Ge6Pd3Pt5Si2 [Pm, monoclinic], neutral antisite palladium on the platinum sublattice (next to 5 Ge, 2 Pd, 2 Pt and 1 Si), 32-atom cell, from the pure elements; HSE (remark: doubtful: it includes the strain energy of another functional's geometry); defect formation enthalpy ΔH_f: 0.1 eV
La2Ni [C2/m, monoclinic], neutral oxygen interstitial, 30-atom cell, La-rich; GGA-PBEsol; defect formation enthalpy ΔH_f: -3.6 eV
Ni5PdSe8 [I-4m2, tetragonal], neutral antisite selenium on the nickel sublattice (4-fold site), 28-atom cell, from the pure elements; GGA-PBEsol; defect formation enthalpy ΔH_f: 1.7 eV
Ag4Lu [C2/m, monoclinic], neutral lutetium-site vacancy, 30-atom cell, Ag-rich; r²SCAN; defect formation enthalpy ΔH_f: 1.2 eV
4H-germanium carbide, neutral germanium-site vacancy (site 2 of 2), 32-atom cell, Ge-rich; MACE-MPA-0 (machine-learned potential); defect formation enthalpy ΔH_f: 4.8 eV
CuNi2Ti [P4/mmm, tetragonal], neutral antisite copper on the nickel sublattice, 32-atom cell, from the pure elements; PET-OMat-S (machine-learned potential); defect formation enthalpy ΔH_f: 0.6 eV
Mo2S8SnW [P3m1, trigonal], neutral oxygen interstitial, 36-atom cell, from the pure elements; rVV10; defect formation enthalpy ΔH_f: -0.4 eV
Au5Cu3Sn8 [P3m1, trigonal], neutral native gold interstitial, 48-atom cell, from the pure elements; GGA-PBEsol; defect formation enthalpy ΔH_f: 0.3 eV
BaCu2O3 [Cmmm, orthorhombic], neutral oxygen-site vacancy (3-fold site), 36-atom cell, from the pure elements; MACE-MPA-0 (machine-learned potential); defect formation enthalpy ΔH_f: 2.1 eV
CaCoGa4 [Pmma, orthorhombic], neutral calcium-site vacancy, 24-atom cell, from the pure elements; r²SCAN; defect formation enthalpy ΔH_f: 2.9 eV
Cu2InPt9 [P4/mmm, tetragonal], neutral platinum-site vacancy (site 3 of 4), 24-atom cell, from the pure elements; GGA-PBEsol; defect formation enthalpy ΔH_f: 1.7 eV
CaCuO2 [Cmmm, orthorhombic], neutral copper-site vacancy (4-fold site), 32-atom cell, from the pure elements; HSE (remark: doubtful: it includes the strain energy of another functional's geometry); defect formation enthalpy ΔH_f: -0.3 eV
La2OY2 [P4/mmm, tetragonal], neutral oxygen-site vacancy, 30-atom cell, from the pure elements; MACE-MPA-0 (machine-learned potential); defect formation enthalpy ΔH_f: 6.2 eV
Cs4RbCuSb2 [R-3m], neutral Sb vacancy, 32-atom cell, from the pure elements; r²SCAN; defect formation enthalpy ΔH_f: 3.7 eV
RuTaTiW [P4mm, tetragonal], neutral tungsten-site vacancy, 32-atom cell, from the pure elements; r²SCAN+SOC (remark: doubtful: it includes the strain energy of another functional's geometry); defect formation enthalpy ΔH_f: 2.7 eV
Cd6SSe7Zn2 [P3m1, trigonal], neutral cadmium-site vacancy (site 4 of 6), 48-atom cell, from the pure elements; HSE (remark: doubtful: it includes the strain energy of another functional's geometry); defect formation enthalpy ΔH_f: 4.2 eV
C2HfN2Ti3 [P4/mmm, tetragonal], neutral nitrogen-site vacancy (next to 2 Hf and 4 Ti), 32-atom cell, from the pure elements; DFT-LDA (remark: doubtful: it includes the strain energy of another functional's geometry); defect formation enthalpy ΔH_f: 4.3 eV
MgLa5Sc2 [I4mm], neutral Mg interstitial, 32-atom cell, from the pure elements; GGA-PBEsol; defect formation enthalpy ΔH_f: 1.3 eV
H4Li3Rh [Cmcm, orthorhombic], neutral native lithium interstitial, 48-atom cell, from the pure elements; r²SCAN; defect formation enthalpy ΔH_f: -0.1 eV
Mo3Nb2Ta [Pmma, orthorhombic], neutral antisite tantalum on the molybdenum sublattice (site 2 of 3), 24-atom cell, from the pure elements; optB88-vdW (remark: doubtful: it includes the strain energy of another functional's geometry); defect formation enthalpy ΔH_f: 0.1 eV
MnNiSe2O8 [P-3m1], neutral Mn-on-Se antisite, 36-atom cell, from the pure elements; r²SCAN (remark: not the ground state); defect formation enthalpy ΔH_f: -2.4 eV
AlIrV6 [Pm-3, cubic], neutral antisite vanadium on the iridium sublattice, 32-atom cell, from the pure elements; rSCAN (remark: doubtful: it includes the strain energy of another functional's geometry); defect formation enthalpy ΔH_f: 2.3 eV
Bi2Hf3ZnZr3 [P31m, trigonal], neutral antisite bismuth on the zirconium sublattice, 27-atom cell, from the pure elements; GGA-PBEsol; defect formation enthalpy ΔH_f: 2.2 eV
B4Fe3Mn [Pmm2, orthorhombic], neutral antisite manganese on the iron sublattice (site 2 of 3), 32-atom cell, from the pure elements; HSE (remark: doubtful: it includes the strain energy of another functional's geometry); defect formation enthalpy ΔH_f: -0.1 eV
Ga3In3S8 [Imm2, orthorhombic], neutral indium-site vacancy (6-fold site), 28-atom cell, from the pure elements; PBEsol+D3(BJ) (remark: doubtful: it includes the strain energy of another functional's geometry); defect formation enthalpy ΔH_f: 1.0 eV
AuC2SiTa4 [P-6m2, hexagonal], neutral carbon-site vacancy, 32-atom cell, from the pure elements; HSE (remark: doubtful: it includes the strain energy of another functional's geometry); defect formation enthalpy ΔH_f: 2.7 eV
CaMg5Y4 [P4/mmm, tetragonal], neutral yttrium-site vacancy (8-fold site), 40-atom cell, from the pure elements; r²SCAN; defect formation enthalpy ΔH_f: 2.0 eV
Ni5Ge2 [Cccm], neutral Ge vacancy, 28-atom cell, Ni-rich; GGA-PBEsol; defect formation enthalpy ΔH_f: 1.7 eV
CdMg2O6Zn3 [Pm, monoclinic], neutral zinc-site vacancy (site 3 of 3), 24-atom cell, from the pure elements; r²SCAN; defect formation enthalpy ΔH_f: 6.4 eV
Al5RuTi [P4/mmm, tetragonal], neutral antisite ruthenium on the aluminum sublattice (11-fold site), 28-atom cell, from the pure elements; GGA-PBEsol; defect formation enthalpy ΔH_f: 0.7 eV
WPtCu [P4/nmm], neutral H interstitial, 54-atom cell, from the pure elements; r²SCAN; defect formation enthalpy ΔH_f: 0.3 eV
Al2CoTa [P4/mmm, tetragonal], neutral aluminum-site vacancy, 32-atom cell, from the pure elements; r²SCAN; defect formation enthalpy ΔH_f: 3.3 eV